r2SCAN predicts that YGa$_{3}$O$_{6}$ (Pna2$_{1}$, #33) has an atomic volume of 12.4 Å³ per atom.
r2SCAN predicts that U$_{2}$TiC$_{2}$ (C2, #5) has an atomic volume of 13.7 Å³ per atom.
r2SCAN+rVV10 gives ZrSi$_{2}$S$_{6}$ (P2/m, #10) an atomic volume of 26.2 Å³ per atom.
r2SCAN predicts that GaB (P-1, #2) has an atomic volume of 13.6 Å³ per atom.
r2SCAN+rVV10 predicts that AuIn$_{2}$Bi (P-3m1, #164) has an atomic volume of 26.2 Å³ per atom.
r2SCAN+rVV10 gives K$_{2}$VO$_{2}$S (Cmcm, #63) an atomic volume of 17.9 Å³ per atom.
r2SCAN gives WSiC$_{2}$ (P6$_{3}$/mmc, #194) an atomic volume of 9.2 Å³ per atom.
rev-vdW-DF2 predicts that CuSnCl$_{3}$ (R-3c, #167) has an atomic volume of 26.8 Å³ per atom.
r2SCAN predicts that YMnNiSi2 (P4/nmm) has an atomic volume of 15.8 Å³ per atom.
r2SCAN predicts that Co$_{3}$ZnGa$_{3}$ (Pmmm, #47) has an atomic volume of 12.9 Å³ per atom.
r2SCAN gives TaNiB (Pmmn, #59) an atomic volume of 10.9 Å³ per atom.
r2SCAN+U predicts that CuNi$_{2}$PtO$_{5}$ (Cmmm, #65) has an atomic volume of 10.5 Å³ per atom.